First-principles data

- NaAu<sub>3</sub>Ga<sub>4</sub>S<sub>8</sub> (space group P1): r2SCANh, of the electrons alone, at long wavelengths index of refraction (n) 2.287, birefringence δ 0.358
- Cs<sub>2</sub>LuGaO<sub>4</sub> (space group P1): r2SCANh, of the electrons alone, at long wavelengths index of refraction (n) 1.720, birefringence δ 0.005
- SrAl2O(BO3)2 (space group R32): PBE0, of the electrons alone, at long wavelengths index of refraction (n) 1.519, birefringence δ 0.066
- Fe4B6O13 (space group I-42m): HSE06, on the structure from r2SCAN+U, of the electrons alone, at long wavelengths index of refraction (n) 1.792, birefringence δ 0.003
- Nd<sub>2</sub>CuSbSe<sub>5</sub> (space group Pnma): r2SCAN, of the electrons alone, at long wavelengths index of refraction (n) 3.741, birefringence δ 0.445
- CuAlF5 (space group C2/c): HSE06, on the structure from r2SCAN+U+rVV10, of the electrons alone, at long wavelengths index of refraction (n) 1.459, birefringence δ 0.050
- Na<sub>8</sub>SrCaFe<sub>6</sub>(PO<sub>4</sub>)<sub>8</sub> (space group P-1): HSE06, on the structure from r2SCAN+U, of the electrons alone, at long wavelengths index of refraction (n) 1.658, birefringence δ 0.025
- orthorhombic MgSiN2 (space group Pna21): r2SCANh, of the electrons alone, at long wavelengths index of refraction (n) 1.993, birefringence δ 0.028
- CaTiO<sub>3</sub> (space group Pbcm): r2SCANh, of the electrons alone, at long wavelengths index of refraction (n) 2.239, birefringence δ 0.042 [experimental value: CaTiO3 (perovskite, Pnma): size of the birefringence = 0.017 (at 589 nm); CaTiO3 (perovskite, optically isometric): refractive index = 2.38 (at 589 nm, stabilised by a few per cent calcium aluminate in solid solution)]
- Be<sub>4</sub>Al<sub>7</sub>CrO<sub>16</sub> (space group Pm): HSE06, on the structure from r2SCAN+U, of the electrons alone, at long wavelengths index of refraction (n) 1.773, birefringence δ 0.015
- Gd<sub>2</sub>Be<sub>3</sub>W<sub>2</sub>O<sub>12</sub> (space group I4<sub>1</sub>/acd): HSE06, on the structure from r2SCAN, of the electrons alone, at long wavelengths index of refraction (n) 2.041, birefringence δ 0.071
- NaNbO<sub>3</sub> (space group Pc): PBEsol, of the electrons alone, at long wavelengths index of refraction (n) 2.339, birefringence δ 0.071
- GdW<sub>2</sub>O<sub>6</sub>N (space group Pa-3): HSE06, on the structure from r2SCAN, of the electrons alone, at long wavelengths index of refraction (n) 1.691, birefringence δ 0.000
- NiNbVO<sub>6</sub> (space group C2/m): HSE06, on the structure from r2SCAN, of the electrons alone, at long wavelengths index of refraction (n) 2.336, birefringence δ 0.258
- LN-type ZnTiO<sub>3</sub>: r2SCAN, of the electrons alone, at long wavelengths index of refraction (n) 2.349, birefringence δ 0.145
- Bi2ZrTiO7 (space group P41): r2SCANh, of the electrons alone, at long wavelengths index of refraction (n) 2.272, birefringence δ 0.039